Simulation summary

1. monoclinic Bi$_2$MnMgS$_4$Cl$_2$ (C2/m), (010) face, t$_{film}$ = 3.8 Å: PBEsol (remark: not the ground state) electron affinity χ 4.29 eV
2. orthorhombic Au$_2$TlRbI$_4$ (I222), (001) face, t$_{film}$ = 8.7 Å: r2SCAN electron affinity χ 3.10 eV